Calculations on the platinum(110)/TiP2S6(100) interface with r²SCAN+rVV10 (remark: this method failed a lab check: work of separation) yield an interfacial work of separation of 1.80 J m⁻².
Calculations on Pnma PtSi(100) on I-42m Zr3GeO8(101) with r²SCAN+rVV10 yield a shortest film–substrate distance of 1.65 Å and a potential step due to the interface dipole of 1.09 eV.
With r²SCAN+rVV10, we obtain for the zirconium(10-11)/silver indium telluride (110) interface (remark: this method failed a lab check: work of separation) an interfacial work of separation of 2.16 J m⁻².
With r²SCAN+rVV10 with HSE06 band edges, we obtain for a zirconium nitride (100)/barium metasilicate (001) stack (remark: this method failed a lab check: a barrier's change between two metals on one substrate) an electron barrier height of 0.149 eV and a hole barrier height of 6.31 eV.
Calculations on gallium arsenide (110) on a germanium(110) substrate with r²SCAN+rVV10 with HSE06 band edges yield a valence band lineup (GaAs measured from Ge) of -0.578 eV and a conduction band lineup (GaAs measured from Ge) of 0.0572 eV. In experiments on the interface of GaAs with Ge, the valence band offset is 0.53 eV (Ge's edge is the higher, (110) face, XPS core levels) and the conduction band offset is 0.15 eV (in size, 298 K, current-voltage).
Calculations on rhenium(0001) bonded to tetragonal zirconia-type zirconia(001) with r²SCAN+rVV10 yield a metal–substrate distance of 1.74 Å.
With r²SCAN+rVV10, we obtain for the hafnium dodecaboride (110)/ruthenium aluminide (110) interface, coincidence cell 2 an interfacial work of separation of 4.85 J m⁻², a shortest film–substrate distance of 2.02 Å and a Φ(HfB12) − Φ(RuAl) of 0.354 eV.
With r²SCAN, we obtain for tetragonal SrAl3Si [I4mm] an adhesion work on the Ru(0001) surface (r2SCAN meta-GGA) of 3.02 J m⁻².
With r²SCAN+rVV10 with HSE06 band edges, we obtain for niobium dioxide (101) on a silicon(111) substrate a valence band lineup (NbO2 measured from Si) of -0.575 eV and a conduction band lineup (NbO2 measured from Si) of -0.173 eV.
Calculations on the Y5Ge3(10-10)/titanium carbide (100) interface with r²SCAN+rVV10 yield an interfacial work of separation of 2.20 J m⁻², a shortest film–substrate distance of 2.35 Å and a Φ(Y5Ge3) − Φ(TiC) of -1.57 eV.
With r²SCAN+rVV10 with HSE06 band edges, we obtain for P6/mmm Li3N(10-10) on P63/mmc Mg3BN3(10-10) a valence band lineup (Li3N measured from Mg3BN3) of 0.947 eV and a conduction band lineup (Li3N measured from Mg3BN3) of 0.375 eV.
Calculations on the lanthanum monoselenide (100)/bcc tungsten(110) interface with r²SCAN+rVV10 yield an interfacial work of separation of 2.10 J m⁻², a shortest film–substrate distance of 2.66 Å and a Φ(LaSe) − Φ(W) of -2.71 eV.
With r²SCAN+rVV10 with HSE06 band edges, we obtain for zinc fluoride (110) on a HgCdTe2(001) [zincblende (100)] substrate a valence band lineup (ZnF2 measured from HgCdTe2) of -5.11 eV and a conduction band lineup (ZnF2 measured from HgCdTe2) of 0.607 eV.
Calculations on the yttrium antimonide (100)/potassium chloride (100) interface, coincidence cell 2 with r²SCAN+rVV10 yield a shortest film–substrate distance of 2.93 Å and a potential step due to the interface dipole of 1.48 eV.
Calculations on hexagonal Y4AlN3 [P63/mmc] with r²SCAN yield an E_f of -1.5 eV per atom.
Calculations on tungsten(110) bonded to polar orthorhombic hafnia-type zirconia(100) with r²SCAN+rVV10 with HSE06 band edges yield an electron barrier height of 1.41 eV.
Calculations on Be2Si2AsP3 [C2] with r²SCAN yield a net magnetic moment μ of 0.0 Bohr magnetons per atom.
Calculations on bismuth(0001) bonded to dititanium nitride (101) with r²SCAN+rVV10 yield an interfacial work of separation of 1.80 J m⁻², a wetting angle θ of 0 deg and a metal–substrate distance of 1.71 Å.
Calculations on lanthanum phosphide (100) on a hexagonal molybdenum ditelluride (0001) substrate with r²SCAN+rVV10 with HSE06 band edges yield a valence band lineup (LaP measured from MoTe2) of 0.807 eV and a conduction band lineup (LaP measured from MoTe2) of -0.327 eV.
With r²SCAN+rVV10, we obtain for the radium(111)/palladium(111) interface an interfacial work of separation of 2.64 J m⁻², a shortest film–substrate distance of 2.69 Å and a Φ(Ra) − Φ(Pd) of -3.05 eV.
With r²SCAN+rVV10, we obtain for the lithium bromide (110)/silver metagermanate (001) interface an interfacial work of separation of 1.12 J m⁻², a shortest film–substrate distance of 1.82 Å and a potential step due to the interface dipole of -0.812 eV.
With r²SCAN+rVV10, we obtain for the TbZn(110)/Y3TaO7(100) interface a shortest film–substrate distance of 2.30 Å and a potential step due to the interface dipole of 2.62 eV.
Calculations on thallium bromide (110) on a strontium titanate (110) substrate with r²SCAN+rVV10 with HSE06 band edges yield a valence band lineup (TlBr measured from SrTiO3) of 0.975 eV and a conduction band lineup (TlBr measured from SrTiO3) of -0.510 eV.
With r²SCAN, we obtain for Ni3FeSe4 [P-3m1] a shear modulus of elasticity of 41 GPa and a Young's modulus E of 107 GPa.
With r²SCAN+rVV10, we obtain for the AuSn(0001)/YGa2(0001) interface, coincidence cell 3 an interfacial work of separation of 3.71 J m⁻², a shortest film–substrate distance of 2.94 Å and a Φ(AuSn) − Φ(YGa2) of 0.971 eV.
With r²SCAN+rVV10 with HSE06 band edges, we obtain for Fm-3m Al(100) on Pnma BiCuS2(001) (remark: this method failed a lab check: a barrier's change between two metals on one substrate) an electron barrier height of 0.0297 eV and a hole barrier height of 1.17 eV.
With r²SCAN+rVV10 with HSE06 band edges, we obtain for zirconium nitride chloride/MoxW1−xS2 (x = 0.75) bilayer a conduction band lineup (ZrNCl measured from Mo0.75W0.25S2) of -0.427 eV.
Calculations on the titanium(0001)/rhombohedral gallium oxide (0001) interface with r²SCAN+rVV10 yield a shortest film–substrate distance of 2.11 Å and a potential step due to the interface dipole of 0.995 eV.
Calculations on yttrium scandate/lanthanum scandate, (001) orientation, at the in-plane lattice constant of BiScO3 with a dielectric-dependent hybrid+SOC (remark: this method failed a lab check: barrier for electrons) yield a conduction band lineup (LaScO3 measured from YScO3) of -0.284 eV.
With r²SCAN+rVV10, we obtain for the Ag3PSe4(110)/titanium trisulfide (101) interface an interfacial work of separation of 0.375 J m⁻², a shortest film–substrate distance of 2.56 Å and a potential step due to the interface dipole of -0.113 eV.
With r²SCAN with HSE06 band edges, we obtain for Ta on BeTe(001) (remark: this method failed a lab check: a barrier's change between two contacts on one III–V crystal; this method failed a lab check: a barrier's change between two nitrides or other such compounds on Si or Ge) an electron barrier height of 2.22 eV and a hole barrier height of 0.185 eV.
Calculations on I4/mmm SrO2(001) on Cmce Bi2TeO6(010) with r²SCAN+rVV10 with HSE06 band edges yield a valence band lineup (SrO2 measured from Bi2TeO6) of 0.957 eV and a conduction band lineup (SrO2 measured from Bi2TeO6) of 2.70 eV.